Formula, Space group, Case, Theory, Remark, Result
MgO, Fm-3m, "B on Mg's site, net spin 1 μB at charge 0 and 0 μB at charge -1", HSE, one vibration describes it poorly; such values missed their lab check, "Huang Rhys factor (charge 0, from the geometry of charge -1) 37; effective phonon energy (charge 0, along the 0/-1 configuration coordinate) 76 meV; effective phonon energy (charge -1, along the 0/-1 configuration coordinate) 48 meV; emission width at 0 K (hole capture at charge -1) 0.56 eV"
InGaZnO4, P2/m, "Si on Ga's site next to a vacancy of In, with its cations ordered, on the In site with 6 O neighbours at a mean 2.19 Å, net spin 2 μB at charge +2 and 1 μB at charge +1", r²SCAN, the same atoms are lower as another defect; one vibration describes it poorly; from an extrapolated curve; such values missed their lab check, "Huang Rhys factor (charge +2, from the geometry of charge +1) 21"
alpha-Al2O3, R-3c, "interstitial W, net spin 1 μB at charge +5 and 0 μB at charge +4", DD-r2SCAN, one charge is never the lowest (negative U); the same atoms are lower as another defect; it has rearranged away from the named sites; a lower electronic state was found; an unsure charge correction; one vibration describes it poorly; such values missed their lab check, "Huang Rhys factor (charge +5, from the geometry of charge +4) 43; effective phonon energy (charge +5, along the +5/+4 configuration coordinate) 43 meV; Huang Rhys factor (charge +4, from the geometry of charge +5) 31; effective phonon energy (charge +4, along the +5/+4 configuration coordinate) 47 meV; emission width at 0 K (electron capture at charge +5) 0.53 eV; emission width at 0 K (hole capture at charge +4) 0.61 eV"
alpha-quartz silica, "P3221, #154", "sulfur-on-oxygen substitution complexed with an interstitial hydrogen atom, total spin moment of 0 μB in the +1 charge state and 1 μB in the 0 charge state, with a metastable structure in the 0 charge state", r²SCAN, one charge is never the lowest (negative U); one vibration describes it poorly; such values missed their lab check, "Huang Rhys factor (charge +1, from the geometry of charge 0) 48; effective phonon energy (charge +1, along the +1/0 configuration coordinate) 83 meV; effective phonon energy (charge 0, along the +1/0 configuration coordinate) 50 meV"